Simulation summary

freestanding (-101)-oriented monoclinic ZrO2 (P21/c) thin film with a thickness of 8 cation layers, in-plane lattice: relaxed, reference area: as cut, surfaces: bare by r2SCAN+rVV10 (remark: not checked against measurements) -> mean cation Bader charge in cation layer 1 (counted from the surface, mean of both faces) 2.59 e, mean cation Bader charge in cation layer 2 (counted from the surface, mean of both faces) 2.66 e, mean cation Bader charge in cation layer 3 (counted from the surface, mean of both faces) 2.67 e, mean cation Bader charge in cation layer 4 (counted from the surface, mean of both faces) 2.67 e